InGaAl₂O₆ (R3), -0.5% biaxial strain parallel to (0001) / PBE / effective mass of electrons 0.30 m_0